harmonic transition-state theory on rev-vdW-DF2 predicts that the reaction Zr(CH3CH(CH2)CH3)Cl3* + H* → ZrCl3* + CH3CH(CH3)CH3* on Al-terminated D023-ZrAl3(110) (remark: this method missed its lab check on barriers) has a log10 of the forward rate constant in s⁻¹ (200 °C, per site at unit coverages) of 5.1, a log10 of the forward rate constant in s⁻¹ (300 °C, per site at unit coverages) of 6.6, a log10 of the forward rate constant in s⁻¹ (400 °C, per site at unit coverages) of 7.7 and a log10 of the backward rate constant in s⁻¹ (300 °C, per site at unit coverages) of 7.1.

harmonic transition-state theory on r2SCAN+rVV10//rev-vdW-DF2 predicts that Al(CH3)2F* dissociation to Al(CH3)2* + F* at the (111) surface of platinum (remark: the same calculation in rev-vdW-DF2 missed its lab check on barriers; a bond is so stretched that an adsorbate may be little more than its pieces; the barrier may be far too high, as the path may not begin at the reactant's lowest pose; a reactant or product has no intact minimum) has a log10 of the forward rate constant in s⁻¹ (200 °C) of -5.7, a log10 of the forward rate constant in s⁻¹ (300 °C) of -2.4 and a log10 of the forward rate constant in s⁻¹ (400 °C) of -0.1.

harmonic transition-state theory on RPBE//rev-vdW-DF2 predicts that CH3CH2I* dissociation to C2H5* and I* on the Ir(111) surface at a Cp precoverage of 1.9 nm⁻² (periodic surface cell of 1.61 square nanometres) (remark: the layer has a lower arrangement that the search missed; further bonds break past the saddle; the reactant is unbound in this method, so this means little) has a log10 of the forward rate constant in s⁻¹ (200 °C) of 9.0, a log10 of the forward rate constant in s⁻¹ (300 °C) of 9.7 and a log10 of the forward rate constant in s⁻¹ (400 °C) of 10.2.

harmonic transition-state theory on optB88-vdW//rev-vdW-DF2 predicts that the reaction SiH3Cl* → SiH3* + Cl* on Si-terminated C54-TiSi2(111) precovered with 15.4 F per nm² (1.36 nm² cell) (remark: the same calculation in rev-vdW-DF2 missed its lab check on clean surfaces' barriers; the surface itself rearranges; the layer rearranges into a lower form than its reference; the layer has a lower arrangement that the search missed; the barrier may be too high, as the path starts above the reactants' lowest state; counts from the reactant's rearranged layer; the top may be too high, as its layer is in a higher form than the reactant's; may include a further rebuilding of the surface) has a log10 of the forward rate constant in s⁻¹ (200 °C) of -9.3, a log10 of the forward rate constant in s⁻¹ (300 °C) of -5.8 and a log10 of the forward rate constant in s⁻¹ (400 °C) of -3.3.

harmonic transition-state theory on optB88-vdW//rev-vdW-DF2 gives bond scission in SiH3CH3* yielding SiH2CH3* + H* on Si-terminated Mo3Si(110) after adsorption of an additional 8.9 Si atoms nm⁻² (periodic surface cell of 1.35 square nanometres) (remark: the same calculation in rev-vdW-DF2 missed its lab check on clean surfaces' barriers; the barrier may be too low, as DFT didn't follow the whole path) a log10 of the forward rate constant in s⁻¹ (200 °C) of 7.1, a log10 of the forward rate constant in s⁻¹ (300 °C) of 7.9, a log10 of the forward rate constant in s⁻¹ (400 °C) of 8.5, a log10 of the backward rate constant in s⁻¹ (300 °C, per site at unit coverages) of 1.9 and a log10 of the reaction probability per collision from the gas (300 °C) of -2.9.

harmonic transition-state theory on rev-vdW-DF2 gives the reaction SiH3N(CH3)2* → N(CH3)2* + SiH3* on Si-terminated tetragonal WSi2(112) precovered with 18.5 W per nm² (1.24 nm² cell) (remark: this method missed its lab check on clean surfaces' barriers; a pose with a barely broken bond is lower; an adsorbed state may be short-lived; it may split as it lands; the barrier may be too high, as the path starts above the reactants' lowest state; the layer is metastable; may be too fast, as any rise to the separated fragments isn't counted; further bonds break past the saddle) a log10 of the forward rate constant in s⁻¹ (200 °C) of 3.1, a log10 of the forward rate constant in s⁻¹ (300 °C) of 4.8 and a log10 of the forward rate constant in s⁻¹ (400 °C) of 5.9.

harmonic transition-state theory on RPBE//rev-vdW-DF2 predicts that the surface reaction Co(CH2CHCH2)(CO)3(a) → Co(CO)3(a) + CH2CHCH2(a) on Si-terminated CoSi2(111) with Co preadsorbed at 6.1 atoms nm⁻² (periodic surface cell of 1.49 square nanometres) (remark: a bond is so stretched that an adsorbate may be little more than its pieces; the barrier may be far too high, as the path may not begin at the reactant's lowest pose; a lower path, on which other bonds change too, may exist; only an estimate, as no saddle converged; may be too fast, as any rise to the separated fragments isn't counted) has a log10 of the forward rate constant in s⁻¹ (200 °C) of -0.6, a log10 of the forward rate constant in s⁻¹ (300 °C) of 1.6 and a log10 of the forward rate constant in s⁻¹ (400 °C) of 3.1.

harmonic transition-state theory on r2SCAN+rVV10//rev-vdW-DF2 predicts that the reaction RhCp(CO)2* → Rh(CO)2* + (Cp)* on Rh(211) precovered with 1.7 (Cp) per nm² (1.78 nm² cell) (remark: the same calculation in rev-vdW-DF2 missed its lab check on clean surfaces' barriers; the layer rearranges into a higher form than its reference, and a lower one may exist; an adsorbate's ring lies on the surface, and has nearly left its metal; the search may have missed a lower arrangement of the layer; the slab's lower magnetic state isn't used; may be too fast, as any rise to the separated fragments isn't counted) has a log10 of the forward rate constant in s⁻¹ (200 °C) of 8.3, a log10 of the forward rate constant in s⁻¹ (300 °C) of 9.3 and a log10 of the forward rate constant in s⁻¹ (400 °C) of 9.9.

harmonic transition-state theory on r2SCAN+rVV10//rev-vdW-DF2 gives RuO3(OH)* dissociation to RuO4* + H* at the (10-11) surface of ruthenium (remark: the same calculation in rev-vdW-DF2 missed its lab check on barriers; a bond is so stretched that an adsorbate may be little more than its pieces; the barrier may be far too high, as the path may not begin at the reactant's lowest pose) a log10 of the forward rate constant in s⁻¹ (200 °C) of 1.2, a log10 of the forward rate constant in s⁻¹ (300 °C) of 3.3 and a log10 of the forward rate constant in s⁻¹ (400 °C) of 4.7.

harmonic transition-state theory on optB88-vdW//rev-vdW-DF2 gives RuCl4(ads) → RuCl3(ads) + Cl(ads) on Al-terminated RuAl(100), CH3CH(CH2)CH3-precovered at 2.8 nm⁻² (periodic surface cell of 1.07 square nanometres) (remark: the same calculation in rev-vdW-DF2 missed its lab check on clean surfaces' barriers; the layer rearranges into a higher form than its reference, and a lower one may exist; may be too fast, as any rise to the separated fragments isn't counted) a log10 of the forward rate constant in s⁻¹ (200 °C) of 6.8, a log10 of the forward rate constant in s⁻¹ (300 °C) of 7.9 and a log10 of the forward rate constant in s⁻¹ (400 °C) of 8.7.

harmonic transition-state theory on rev-vdW-DF2 gives the reaction Ni(tmeda)(CH3)Cl* + H* → Ni(tmeda)Cl* + CH4* on Al-terminated NiAl(100) (tmeda: tetramethylethylenediamine) (remark: this method missed its lab check on barriers; a bond is so stretched that an adsorbate may be little more than its pieces) a log10 of the forward rate constant in s⁻¹ (200 °C, per site at unit coverages) of -0.3, a log10 of the forward rate constant in s⁻¹ (300 °C, per site at unit coverages) of 1.7 and a log10 of the forward rate constant in s⁻¹ (400 °C, per site at unit coverages) of 3.2.

harmonic transition-state theory on r2SCAN+rVV10//rev-vdW-DF2 gives the reaction CH3* → CH2* + H* on Si-terminated NbSi2(10-12) precovered with 7.8 CH3 per nm² (periodic surface cell of 1.53 square nanometres) (remark: the same calculation in rev-vdW-DF2 missed its lab check on clean surfaces' barriers; the surface itself rearranges; the layer rearranges into a higher form than its reference, and a lower one may exist; may include a further rebuilding of the surface) a log10 of the forward rate constant in s⁻¹ (200 °C) of 7.0, a log10 of the forward rate constant in s⁻¹ (300 °C) of 8.0 and a log10 of the forward rate constant in s⁻¹ (400 °C) of 8.7.

harmonic transition-state theory on RPBE//rev-vdW-DF2 predicts that the reaction H2* → 2 H* on Si-terminated MnP-type RhSi(011) (axes b < a < c) precovered with 15.2 H per nm² (periodic surface cell of 1.58 square nanometres) has a log10 of the forward rate constant in s⁻¹ (200 °C) of 6.2, a log10 of the forward rate constant in s⁻¹ (300 °C) of 6.9, a log10 of the forward rate constant in s⁻¹ (400 °C) of 7.3 and a log10 of the backward rate constant in s⁻¹ (300 °C, per site at unit coverages) of 12.5.

harmonic transition-state theory on RPBE//rev-vdW-DF2 gives HfBr4* + SiH3* → HfBr3* + SiH3Br* on the Si-terminated HfSi(210) surface, Miller indices referred to axes b < c < a (remark: close to its periodic image, so may depend on the cell's size; a lower minimum lies just before the saddle) a log10 of the forward rate constant in s⁻¹ (200 °C, per site at unit coverages) of -0.5, a log10 of the forward rate constant in s⁻¹ (300 °C, per site at unit coverages) of 1.9 and a log10 of the forward rate constant in s⁻¹ (400 °C, per site at unit coverages) of 3.6.

harmonic transition-state theory on RPBE//rev-vdW-DF2 gives the reaction CH2CHCHC* → CHCHCHC* + H* on Mo/Si-terminated tetragonal MoSi2(110) a log10 of the forward rate constant in s⁻¹ (200 °C) of 5.6, a log10 of the forward rate constant in s⁻¹ (300 °C) of 6.9, a log10 of the forward rate constant in s⁻¹ (400 °C) of 7.9 and a log10 of the backward rate constant in s⁻¹ (300 °C, per site at unit coverages) of 8.1.

harmonic transition-state theory on r2SCAN+rVV10//rev-vdW-DF2 gives the reaction Ti(CH3)2Cp2* + H* → Ti(CH3)2(Cp)* + CpH* on Si-terminated TiSi(210) (axes b < c < a) (remark: the same calculation in rev-vdW-DF2 missed its lab check on barriers; the path may rise further; only an estimate, as no saddle converged) a log10 of the forward rate constant in s⁻¹ (200 °C, per site at unit coverages) of -2.2, a log10 of the forward rate constant in s⁻¹ (300 °C, per site at unit coverages) of 0.5, a log10 of the forward rate constant in s⁻¹ (400 °C, per site at unit coverages) of 2.4 and a log10 of the backward rate constant in s⁻¹ (300 °C, per site at unit coverages) of -1.6.